Simulation summary

formula & space group & case & method & remark & result \\
\hline
Mo6SnSe8 (molybdenum tin selenide) & R-3, no. 148 & - & GFN1-xTB (tight binding) & - & electronic density of states near the Fermi level (within about 0.4 eV) 0.918 states/eV per atom \\
Cd2OS & Pnma, no. 62 & Hg_Cd (4-fold site), 1 in 16 & LDA & doubtful: it includes the strain energy of another functional's geometry & ΔE_sub 1.08 eV \\